Calculated properties

compound & symmetry & theory & result \\
\hline
cubic Cr1 Rh3 & #221 & r²SCAN & magnetic moment per atom 0.47 Bohr magnetons per atom \\
rhombohedral Au1 Ba2 Sb1 & #166 & r2SCAN+D4 & calculated VBM–CBM gap 0.90 eV \\